Simulation summary

barium niobium oxide (Ba5Nb2O10) [Cmc2_1, orthorhombic] was studied in r²SCANh, where its volume equals 17 Å³ per atom.